Calculations on AgZn5 (P-62m) with DFT-HSE06 yield a density of states within about 0.4 eV of the Fermi energy of 0.152 states/eV per atom.
Calculations on Ba3HfSnPbO9 (P3m1) with DFT (LDA) (remark: doubtful) yield a harmonic average of the effective mass of holes over crystal directions of 1.120 m₀.